bare p(2×2) buckled-dimer (100) surface of silicon modified by adding 1.7 fluorine atoms per square nanometer, recoil ejection of SiF from the surface, kick along the outward normal to the group SiF as a whole, which has 3 Si-Si bonds to the surface and whose Si lies 1.51 Å below the highest atom, 1.18 nm² cell at 0 K, one trajectory after a recoil of 8.285 eV | r2SCAN molecular dynamics | change in SiF height from 0 to 99.76 fs 3.51 Å | change in SiF height from 0 to 122.62 fs 4.00 Å